First-principles data

Crystal  experiment  Theory  E_form [eV/atom]
calcite-type strontium carbonate  SrCO3 (strontianite, Pnma): formation enthalpy = -1218 kJ/mol, or -2.525 eV/atom (298 K)  r2SCAN  -2.41